Calculated properties

* BaCaSnBr6 (#102): r2SCAN+rVV10 barium 5p occupation number per atom 6.0, barium 5p band centre (filled states only, valence band top at zero) -11.84 eV, tin 5s occupation number per atom 2.0, tin 5s band centre (filled states only, valence band top at zero) -4.65 eV, tin 5p occupation number per atom 1.4, bromine 4p occupation number per atom 5.6
* Ti2GaSb3 (P-4m2): r²SCAN titanium 3d occupation number per atom 3.0, mean energy of the filled titanium 3d states measured from the Fermi level -1.49 eV, gallium 4s occupation number per atom 1.2, mean energy of the filled gallium 4s states measured from the Fermi level -6.51 eV, gallium 4p occupation number per atom 2.3, antimony 5s occupation number per atom 1.6
* pyrite-type magnesium ditelluride (#205): r2SCAN+rVV10 tellurium 5s occupation number per atom 1.9, tellurium 5s band centre (filled states only, valence band top at zero) -10.87 eV, tellurium 5p occupation number per atom 4.7, tellurium 5p band centre (filled states only, valence band top at zero) -2.42 eV
* Ag4Zn8In (#25): r²SCAN indium 5p occupation number per atom 2.6, mean energy of the filled indium 5p states measured from the Fermi level -3.40 eV
* CrNi3Sb4 (#164): r²SCAN chromium 3d occupation number per atom 5.0, mean energy of the filled chromium 3d states measured from the Fermi level -2.15 eV, nickel 3d occupation number per atom 8.9, mean energy of the filled nickel 3d states measured from the Fermi level -2.34 eV, antimony 5s occupation number per atom 1.7, mean energy of the filled antimony 5s states measured from the Fermi level -9.96 eV
* Ba2Pd3CuGe4 (P-4m2): r²SCAN germanium 4s occupation number per atom 1.6, mean energy of the filled germanium 4s states measured from the Fermi level -8.36 eV, germanium 4p occupation number per atom 3.1, mean energy of the filled germanium 4p states measured from the Fermi level -2.69 eV
* ZrPdAu (#107): r²SCAN zirconium 4d occupation number per atom 3.0, mean energy of the filled zirconium 4d states measured from the Fermi level -2.86 eV, palladium 4d occupation number per atom 9.3, mean energy of the filled palladium 4d states measured from the Fermi level -3.31 eV, gold 5d occupation number per atom 9.5, mean energy of the filled gold 5d states measured from the Fermi level -5.30 eV
* La2Ga2Al (C2/m): r²SCAN lanthanum 5d occupation number per atom 2.1, mean energy of the filled lanthanum 5d states measured from the Fermi level -1.70 eV, lanthanum 4f occupation number per atom 0.1, mean energy of the filled lanthanum 4f states measured from the Fermi level -1.24 eV, gallium 4s occupation number per atom 1.1, mean energy of the filled gallium 4s states measured from the Fermi level -6.13 eV
* Ta2GeC (#194): r²SCAN tantalum 5d occupation number per atom 3.9, mean energy of the filled tantalum 5d states measured from the Fermi level -3.76 eV, germanium 4s occupation number per atom 1.4, mean energy of the filled germanium 4s states measured from the Fermi level -9.33 eV, germanium 4p occupation number per atom 2.9, mean energy of the filled germanium 4p states measured from the Fermi level -3.55 eV
* PaPuO4 (I41/amd): r2SCAN+U plutonium 5f occupation number per atom 5.2, plutonium 5f band centre (filled states only, valence band top at zero) -0.80 eV, oxygen 2p occupation number per atom 4.6, oxygen 2p band centre (filled states only, valence band top at zero) -4.54 eV
* MgPd5Pt2 (#55): r²SCAN palladium 4d occupation number per atom 9.3, mean energy of the filled palladium 4d states measured from the Fermi level -2.65 eV, platinum 5d occupation number per atom 9.1, mean energy of the filled platinum 5d states measured from the Fermi level -2.89 eV
* CsRb4KSb2 (P-6m2): r2SCAN+rVV10 antimony 5s occupation number per atom 1.8, antimony 5s band centre (filled states only, valence band top at zero) -7.41 eV, antimony 5p occupation number per atom 4.7, antimony 5p band centre (filled states only, valence band top at zero) -0.58 eV